sodium alanate in P2$_1$/c / r2SCANh / energy of formation -0.19 eV per atom [observed: NaAlH4 (I41/a): formation enthalpy -27 kcal/mol (298 K)]
GaGeBi$_2$ in P3m1 / r2SCAN+rVV10 / energy of formation 0.06 eV per atom
Ba$_3$Sn$_3$N$_4$ in P$\bar{1}$ / r²SCAN / energy of formation -0.57 eV per atom
YMo$_2$N$_3$ in P$\bar{6}$2m / r²SCAN / energy of formation -0.84 eV per atom